Calculated properties

Within GGA-PBEsol, MgZnO₂ [P3m1] (under biaxial strain of -3% in the (10-10) plane, other dimensions fixed) (remark: without LO-TO splitting) is found to have a highest optical phonon frequency at Γ of 687 cm-1.
Within r²SCAN, C36 NbCo₂ (under an applied pressure of 10 GPa) is found to have a D(E) averaged from about 0.4 eV below to about 0.4 eV above EF of 1.353 states/eV per atom.
Mn₂CoNi [Pmmm] (biaxially strained by +1.5% in the (100) plane) was studied in GGA-PBEsol, where its magnetization M equals 0.25 μ_B/atom.
An ultrathin sheet of VZrSe₄ (isotropic in-plane strain of +2.4%) was studied in LDA, where its magnetization M equals 0.18 μ_B/atom.
In₄AlP₂Sb₃ [Imm2] (biaxially strained by +0.5% in the (001) plane) was studied in r²SCAN, where its distance from aluminum to the furthest atom in its first coordination sphere equals 2.670 Å and its out-of-plane strain normal to (001) equals -0.553 %.
MoSSe [P63mc] (+1.5% biaxial strain in the (0001) plane) was studied in LDA, where its energy difference ΔE with respect to the unstrained lattice equals 6.267 meV/atom and its average in-plane stress (tensile positive) equals 3.790 GPa.
tungsten dioxide (WO₂) [P4₂/mnm] (at the lattice parameters of SnO₂) was studied in GGA-PBE, where its D(E) averaged from about 0.2 eV below to about 0.2 eV above EF equals 0.837 states/eV per atom.
Li₂TaNbO₆ [R-3] (biaxially strained by +2% in the (10-10) plane) was studied in HSE06@PBE, where its theoretical Eg (direct) equals 4.735 eV.
Within GGA-PBE, YSc₂InN₄ [P2/m] is found to have a shortest In–neighbor distance in the first coordination shell of 2.374 Å and a distance from indium to the furthest atom in its first coordination sphere of 2.423 Å.
Within GGA-PBE, ZrPd4AuZn2 [R-3m] is found to have a ρ of 10.82 g/cm^3, a mean nearest-neighbour (NN) spacing of 2.717 Å, an a of 4.507 Å, a unit-cell parameter c of 22.10 Å and a mean distance between the zirconium site and the 8 closest atoms of 2.734 Å.
Within GGA-PBE, LuGa₂AlO₆ [R3] (R3-type order, 46% pairs of dissimilar atoms) is found to have an a of 5.168 Å, a unit-cell parameter c of 13.58 Å, a ρ of 6.939 g/cm^3 and a mean nearest-neighbour (NN) spacing of 1.954 Å.
WMoS3Se [P3m1] was studied in LDA, where its theoretical Eg (direct) equals 1.223 eV.
TiGeSi [Fdd2] was studied in GGA-PBEsol, where its D(E) averaged from about 0.2 eV below to about 0.2 eV above EF equals 0.364 states/eV per atom.
MgSc2Ga2 [P4/mbm] (+1.5% biaxial strain in the (001) plane) was studied in SCAN, where its theoretical Eg equals 0.00 eV.
Within PBE+rVV10L, NaAgI2O6 [Pc] is found to have a CBM effective mass of 0.79 m_0.
Within GGA-PBEsol, MgNi₂O₃ [P-3m1] is found to have a GH of 94.23 GPa, a Young's modulus (Voigt–Reuss–Hill average) of 243.8 GPa, a second-order elastic constant C11 of 324.1 GPa, a second-order elastic constant C12 of 133.5 GPa, a second-order elastic constant C13 of 141.2 GPa and a second-order elastic constant C33 of 295.6 GPa.